Formula	Symmetry	Theory	Result
tetragonal AlCuIr2	P4mm, No. 99	GGA-PBEsol	directionally averaged resistivity–mean free path product 8.795 10⁻¹⁶ Ω m²; product of resistivity and electron mean free path in the ab plane 6.343 10⁻¹⁶ Ω m²; ρ × λ parallel to the c axis 38.78 10⁻¹⁶ Ω m²; Voigt-Reuss-Hill Poisson ratio ν_VRH 0.319; longitudinal wave speed cL in a polycrystal 5.026 km s⁻¹; aggregate shear-wave velocity VS 2.593 km s⁻¹
Zr2AlIn	I4/mmm	GGA-PBEsol	directionally averaged resistivity–mean free path product 12.88 10⁻¹⁶ Ω m²; product of resistivity and electron mean free path in the ab plane 10.53 10⁻¹⁶ Ω m²; ρ × λ parallel to the c axis 23.28 10⁻¹⁶ Ω m²; Voigt-Reuss-Hill Poisson ratio ν_VRH 0.291; longitudinal wave speed cL in a polycrystal 5.145 km s⁻¹; aggregate shear-wave velocity VS 2.795 km s⁻¹
W2RuIr	I4/mmm	GGA-PBEsol	directionally averaged resistivity–mean free path product 5.798 10⁻¹⁶ Ω m²; product of resistivity and electron mean free path in the ab plane 5.034 10⁻¹⁶ Ω m²; ρ × λ parallel to the c axis 8.324 10⁻¹⁶ Ω m²; Voigt-Reuss-Hill Poisson ratio ν_VRH 0.289; longitudinal wave speed cL in a polycrystal 5.534 km s⁻¹; aggregate shear-wave velocity VS 3.015 km s⁻¹
hexagonal AgYAs	P-6m2, No. 187	GGA-PBEsol	directionally averaged resistivity–mean free path product 15.03 10⁻¹⁶ Ω m²; product of resistivity and electron mean free path in the ab plane 15.46 10⁻¹⁶ Ω m²; ρ × λ parallel to the c axis 14.25 10⁻¹⁶ Ω m²; Voigt-Reuss-Hill Poisson ratio ν_VRH 0.312; longitudinal wave speed cL in a polycrystal 4.462 km s⁻¹; aggregate shear-wave velocity VS 2.330 km s⁻¹
tetragonal ZnTi2Ge	I4/mmm, No. 139	GGA-PBEsol	directionally averaged resistivity–mean free path product 10.85 10⁻¹⁶ Ω m²; product of resistivity and electron mean free path in the ab plane 9.606 10⁻¹⁶ Ω m²; ρ × λ parallel to the c axis 14.62 10⁻¹⁶ Ω m²; Voigt-Reuss-Hill Poisson ratio ν_VRH 0.274; longitudinal wave speed cL in a polycrystal 5.893 km s⁻¹; aggregate shear-wave velocity VS 3.290 km s⁻¹
rhombohedral InPdAuLa	R3m, No. 160	GGA-PBEsol	directionally averaged resistivity–mean free path product 12.68 10⁻¹⁶ Ω m²; product of resistivity and electron mean free path in the ab plane 10.87 10⁻¹⁶ Ω m²; ρ × λ parallel to the c axis 19.04 10⁻¹⁶ Ω m²; Voigt-Reuss-Hill Poisson ratio ν_VRH 0.347; longitudinal wave speed cL in a polycrystal 3.373 km s⁻¹; aggregate shear-wave velocity VS 1.634 km s⁻¹
LaTiAs2	R-3m	GGA-PBEsol	directionally averaged resistivity–mean free path product 16.39 10⁻¹⁶ Ω m²; product of resistivity and electron mean free path in the ab plane 18.31 10⁻¹⁶ Ω m²; ρ × λ parallel to the c axis 13.55 10⁻¹⁶ Ω m²; Voigt-Reuss-Hill Poisson ratio ν_VRH 0.276; longitudinal wave speed cL in a polycrystal 5.019 km s⁻¹; aggregate shear-wave velocity VS 2.793 km s⁻¹
rhombohedral Hf2MgC	R3m, No. 160	GGA-PBEsol	directionally averaged resistivity–mean free path product 15.43 10⁻¹⁶ Ω m²; product of resistivity and electron mean free path in the ab plane 13.15 10⁻¹⁶ Ω m²; ρ × λ parallel to the c axis 23.62 10⁻¹⁶ Ω m²; Voigt-Reuss-Hill Poisson ratio ν_VRH 0.350